Simulation summary

crystal  case  theory  remark  energy change on moving the solute from an interstitial site in bulk Al to the segregation site [eV]
O at the Al(111)/TiN(111) coincidence interface with Ti-terminated TiN  most stable interstitial site, solute density one per 0.90 nm², cells matched 13:12 at the surfaces, in-plane twist 16.1°, TiN strains -1.7% and -1.7%  r2SCAN  not checked against measurements; an idealized interface, with no sites tried inside the TiN  -0.44